{"formula": "Nb2MgO6", "sg": "C2/m", "xc": "HSE06", "lowest Γ-point phonon frequency excluding acoustic modes (imaginary reported as negative) [cm-1]": -113.4}
{"formula": "CaMg2P2O8", "sg": "P-3", "xc": "r²SCAN", "lowest Γ-point phonon frequency excluding acoustic modes (imaginary reported as negative) [cm-1]": 93.42, "average lattice thermal conductivity at 300 K [W m-1 K-1]": 3.236, "lattice thermal conductivity perpendicular to the c axis at 300 K [W m-1 K-1]": 3.320, "lattice thermal conductivity parallel to c (300 K) [W m-1 K-1]": 3.069, "direction-averaged lattice contribution to the thermal conductivity at 300 K with every element isotopically pure [W m-1 K-1]": 3.246}
{"formula": "K3P", "sg": "P63/mmc", "case": "+1.2% biaxial strain in the (0001) plane", "xc": "GGA-PBEsol", "lowest Γ-point phonon frequency excluding acoustic modes (imaginary reported as negative) [cm-1]": 57.91}
{"formula": "Sc2RuZn2", "sg": "I4/mmm", "xc": "GGA-PBEsol", "lowest Γ-point phonon frequency excluding acoustic modes (imaginary reported as negative) [cm-1]": 114.0}
{"formula": "Nb2TiPtS8", "sg": "P3m1", "xc": "rVV10", "lowest Γ-point phonon frequency excluding acoustic modes (imaginary reported as negative) [cm-1]": 21.34}
{"formula": "stannite-type CdCu2SiTe4", "case": "(001)-plane biaxial strain: +0.5%", "xc": "B3LYP+SOC", "lowest Γ-point phonon frequency excluding acoustic modes (imaginary reported as negative) [cm-1]": 48.13}
{"formula": "Ni2SiO4", "sg": "Fd-3m", "case": "(110)-plane biaxial strain: +0.8%", "xc": "SevenNet-0 (machine-learned potential)", "lowest Γ-point phonon frequency excluding acoustic modes (imaginary reported as negative) [cm-1]": 116.5}
{"formula": "BNbO4", "sg": "F-43m", "xc": "MACE-MPA-0 (machine-learned potential)", "lowest Γ-point phonon frequency excluding acoustic modes (imaginary reported as negative) [cm-1]": -72.42}
{"formula": "AlBN2", "sg": "Pm", "case": "uniaxial [100] strain of +2%, laterally clamped", "xc": "rVV10", "lowest Γ-point phonon frequency excluding acoustic modes (imaginary reported as negative) [cm-1]": 277.4}
{"formula": "half-Heusler PtTiGe", "sg": "F-43m", "case": "(110)-plane biaxial strain: +1.5%", "xc": "r²SCAN", "lowest Γ-point phonon frequency excluding acoustic modes (imaginary reported as negative) [cm-1]": 186.4, "direction-averaged optical dielectric constant": 17.81, "orientationally averaged refractive index in the long-wavelength limit": 4.220}
{"formula": "kotulskite (PdTe)", "xc": "r²SCAN", "lowest Γ-point phonon frequency excluding acoustic modes (imaginary reported as negative) [cm-1]": 72.83}
{"formula": "Nb2CoAl8", "sg": "P4/mmm", "xc": "GGA-PBEsol", "lowest Γ-point phonon frequency excluding acoustic modes (imaginary reported as negative) [cm-1]": 119.3, "300 K lattice-scattering resistivity in the basal plane [μΩ-cm]": 33.32, "phonon-limited electrical resistivity ρc at 300 K [μΩ-cm]": 52.08, "electron-phonon interaction constant lambda": 0.787, "electron MFP at 300 K [nm]": 4.113}
{"formula": "AlLaCl6", "sg": "Fm-3m", "xc": "HSE06", "lowest Γ-point phonon frequency excluding acoustic modes (imaginary reported as negative) [cm-1]": -42.92}
{"formula": "InKO2", "sg": "P63/mmc", "xc": "optPBE-vdW", "lowest Γ-point phonon frequency excluding acoustic modes (imaginary reported as negative) [cm-1]": 51.62}
{"formula": "MgTi2Rh3", "sg": "P4/mmm", "xc": "HSE06", "lowest Γ-point phonon frequency excluding acoustic modes (imaginary reported as negative) [cm-1]": 101.1}
{"formula": "NbWMo2", "sg": "F-43m", "xc": "PET-OMAD-S (machine-learned potential)", "lowest Γ-point phonon frequency excluding acoustic modes (imaginary reported as negative) [cm-1]": 180.9}
{"formula": "Ru", "xc": "GFN1-xTB (tight binding)", "lowest Γ-point phonon frequency excluding acoustic modes (imaginary reported as negative) [cm-1]": 158.2}
{"formula": "ordered AlP0.5As0.25Sb0.25", "sg": "R3m", "case": "(0001)-plane biaxial strain: -1.5%", "xc": "GGA-PBEsol", "lowest Γ-point phonon frequency excluding acoustic modes (imaginary reported as negative) [cm-1]": 47.10, "average lattice thermal conductivity at 300 K [W m-1 K-1]": 19.74, "lattice thermal conductivity perpendicular to the c axis at 300 K [W m-1 K-1]": 24.95, "direction-averaged lattice contribution to the thermal conductivity at 300 K with every element isotopically pure [W m-1 K-1]": 19.88}
{"formula": "Mg3MoO6", "sg": "R3", "xc": "r²SCAN", "lowest Γ-point phonon frequency excluding acoustic modes (imaginary reported as negative) [cm-1]": 203.4, "direction-averaged optical dielectric constant": 4.252, "orientationally averaged refractive index in the long-wavelength limit": 2.062, "optical birefringence (extraordinary minus ordinary)": -0.024}
{"formula": "ZnMn3C", "sg": "Pm-3m", "case": "(110)-plane biaxial strain: -1.2%", "xc": "HSE06", "lowest Γ-point phonon frequency excluding acoustic modes (imaginary reported as negative) [cm-1]": 139.9}
{"formula": "Mg2GeO4", "sg": "Fd-3m", "xc": "rigid-ion Morse (force field)", "lowest Γ-point phonon frequency excluding acoustic modes (imaginary reported as negative) [cm-1]": 192.8}
{"formula": "Al2Ru", "sg": "I4/mmm", "case": "+2.25% [001] uniaxial strain", "xc": "PET-OMAD-S (machine-learned potential)", "lowest Γ-point phonon frequency excluding acoustic modes (imaginary reported as negative) [cm-1]": 226.2}
{"formula": "ordered YFe2Si1.5Ge0.5", "sg": "Amm2", "case": "(001)-plane biaxial strain: -1.2%", "xc": "PET-OMat-S (machine-learned potential)", "lowest Γ-point phonon frequency excluding acoustic modes (imaginary reported as negative) [cm-1]": 102.7}
{"formula": "VPt", "sg": "P4/mmm", "case": "+2% biaxial strain in the (001) plane", "xc": "HSE06", "lowest Γ-point phonon frequency excluding acoustic modes (imaginary reported as negative) [cm-1]": 170.3}
{"formula": "LiTi2Ir3", "sg": "P4/mmm", "xc": "SevenNet-l3i5 (machine-learned potential)", "lowest Γ-point phonon frequency excluding acoustic modes (imaginary reported as negative) [cm-1]": 78.76}
{"formula": "K3FrBr4", "sg": "Cmmm", "case": "at the lattice parameters of FrK3Cl4", "xc": "PET-MAD-S 1.6 (machine-learned potential)", "lowest Γ-point phonon frequency excluding acoustic modes (imaginary reported as negative) [cm-1]": 24.89}
{"formula": "Si2CGe", "sg": "P3m1", "xc": "GGA-PBEsol", "lowest Γ-point phonon frequency excluding acoustic modes (imaginary reported as negative) [cm-1]": 50.13}
{"formula": "TiWSe3Te", "sg": "P3m1", "case": "(0001)-plane biaxial strain: -3%", "xc": "rVV10", "lowest Γ-point phonon frequency excluding acoustic modes (imaginary reported as negative) [cm-1]": 13.54}
{"formula": "PbSnAg2Br6", "sg": "Cm", "case": "(001)-plane biaxial strain: -1%", "xc": "r²SCAN", "lowest Γ-point phonon frequency excluding acoustic modes (imaginary reported as negative) [cm-1]": 16.33, "direction-averaged optical dielectric constant": 4.059, "orientationally averaged refractive index in the long-wavelength limit": 2.015}
{"formula": "SnCuSb2", "sg": "Cmmm", "xc": "GGA-PBEsol", "lowest Γ-point phonon frequency excluding acoustic modes (imaginary reported as negative) [cm-1]": 62.09}
{"formula": "Al3PAsSb", "sg": "Cm", "xc": "GGA-PBEsol", "lowest Γ-point phonon frequency excluding acoustic modes (imaginary reported as negative) [cm-1]": 46.04}
{"formula": "AgYSr2Se4", "sg": "P2/m", "xc": "vdW-DF-cx", "lowest Γ-point phonon frequency excluding acoustic modes (imaginary reported as negative) [cm-1]": 29.06}